crystal  case  functional  remark  result
In2O3:Ta (Ia-3, [Ta] = 9.5×10²⁰ cm⁻³, 3.12% of In sites)  periodically repeated neutral dopants, site with 6 O neighbors and point symmetry 2, r2SCAN lattice constants of the pristine host, no SOC  HSE06 on r2SCAN geometries  this method missed its lab check; another form is close in energy, and other methods may prefer it  calculated change in the gap between the host-like VBM and CBM on doping -0.113 eV
dissociative electron ionisation of an isolated InClI2 molecule giving neutral InI2, Cl⁺ and 2 outgoing electrons  -  CCSD(T)//ωB97X-D3(BJ)  not checked against measurements  minimum energy thermochemically required for the reaction at 0 K 16.51 eV